crystal & space group & functional & heat of formation [eV per atom] \\
\hline
cubic silver aluminum sulfide (AgAl$_{5}$S$_{8}$) & No. 216 & r²SCAN & -1.1 \\
tetragonal scandium copper silicide (ScCu$_{2}$Si$_{2}$) & No. 139 & r²SCAN & -0.5 \\
trigonal potassium titanium fluoride (K$_{2}$TiF$_{6}$) & No. 164 & HSE06 & -3.4 \\
monoclinic titanium copper gallium germanide (Ti$_{4}$CuGa$_{3}$Ge$_{2}$) & No. 10 & r²SCAN & -0.4 \\
monoclinic strontium calcium hafnium oxide (Sr$_{3}$CaHf$_{4}$O$_{12}$) & No. 6 & HSE06 & -3.5 \\
rhombohedral Sc$_{5}$SbTe$_{4}$ & No. 166 & vdW-DF3-opt2 & -1.2 \\
orthorhombic MgGeN$_{2}$ & No. 33 & PBEsol & -0.7 \\
Ho$_{4}$GeSi$_{3}$ & Pmm2, no. 25 & r²SCAN & -0.9 \\